Computed values

At the r²SCAN+rVV10 level, orthorhombic Ba2MnScS5 (space group Cmc21, No. 36) shows a net moment of 0.00 μB/atom.
According to r²SCAN+rVV10, cubic Cs2KGdI6 (space group Fm-3m, No. 225) has a net moment of 0.70 μB/atom.
At the r2SCAN meta-GGA level, orthorhombic AgCuSbS4 (space group Imma, No. 74) shows a net moment of 0.00 μB/atom.
According to r2SCAN meta-GGA, Sc5Zn3 (space group P4/mmm) has a net moment of 0.00 μB/atom.
At the r²SCAN+rVV10 level, monoclinic NiSb2Se4 (space group C2/m, No. 12) shows a net moment of 0.00 μB/atom.
According to r2SCAN meta-GGA, monoclinic BaSr4Ir (space group C2/c, No. 15) has a net moment of 0.08 μB/atom.
According to r2SCAN meta-GGA, orthorhombic Mn2ZnN (space group Cmcm, No. 63) has a net moment of 0.00 μB/atom.
At the r²SCAN+rVV10 level, triclinic CeCl3·7H2O (space group P-1, No. 2) shows a net moment of 0.04 μB/atom.
At the r2SCAN meta-GGA level, ScFe2SiC (space group Cmcm) shows a net moment of 0.00 μB/atom.
According to r2SCAN meta-GGA, tetragonal ScMnPt2 (space group I4/mmm, No. 139) has a net moment of 1.12 μB/atom.
At the r²SCAN+U level, rhombohedral Ce3UO8 (space group R-3m, No. 166) shows a net moment of 0.17 μB/atom.
At the r²SCAN+rVV10 level, orthorhombic Ba5Fe4S11 (space group Pmn21, No. 31) shows a net moment of 0.00 μB/atom.
At the r2SCAN meta-GGA level, tetragonal TaNi9Sb2 (space group P4/mmm, No. 123) shows a net moment of 0.00 μB/atom.
According to r²SCAN+U, rhombohedral CeMn2SnO6 (space group R3, No. 146) has a net moment of 0.00 μB/atom.
At the r2SCAN meta-GGA level, trigonal SrNbTeO6 (space group P-31c, No. 163) shows a net moment of 0.00 μB/atom.
According to r2SCAN meta-GGA, tetragonal Y6Sc2Ag (space group P42/mnm, No. 136) has a net moment of 0.00 μB/atom.
At the r2SCAN meta-GGA level, VMnRuZn (space group F-43m) shows a net moment of 0.53 μB/atom.
According to r²SCAN+U, BiCo3O8 (space group P21) has a net moment of 0.00 μB/atom.
At the r²SCAN+rVV10 level, Cs3PaU2As6 (space group C2/m) shows a net moment of 0.00 μB/atom.
At the r2SCAN meta-GGA level, FeCoPt2 (space group I4/mmm) shows a net moment of 1.50 μB/atom.
According to r²SCAN+rVV10, monoclinic TlAg2RuCl8 (space group P2/m, No. 10) has a net moment of 0.00 μB/atom.
According to r²SCAN+U, HfV2O6 (space group Cm) has a net moment of 0.00 μB/atom.
At the r2SCAN meta-GGA level, PtCrO4 (space group I41md) shows a net moment of 0.33 μB/atom.
According to r²SCAN+U+rVV10, TlMnCrCl6 (space group P312) has a net moment of 0.89 μB/atom.